{"formula": "Nb1 O8 Ta1 Y2", "sg": "C2", "case": "+0.75% isotropic strain within the (010) plane", "xc": "DFT-PBE", "cell parameter a [Å]": 7.099, "lattice constant b [Å]": 10.99, "c lattice constant [Å]": 5.132, "density ρ [g/cc]": 6.372, "average distance from each atom to its closest neighbor [Å]": 1.969, "distance from niobium to the closest atom in its first coordination shell [Å]": 1.848}
{"formula": "Ag3 Li1 O6 Rh2", "sg": "C2/m", "case": "+3% [001] uniaxial strain", "xc": "DFT-PBE", "cell parameter a [Å]": 5.294, "lattice constant b [Å]": 9.089, "c lattice constant [Å]": 6.734, "density ρ [g/cc]": 6.842, "average distance from each atom to its closest neighbor [Å]": 2.049, "distance from rhodium to the closest atom in its first coordination shell [Å]": 2.003}